{"compound": "Al3V3N8", "space_group": "#166", "method": "DFT (PBE)", "calculated band-gap energy [eV]": 0.32}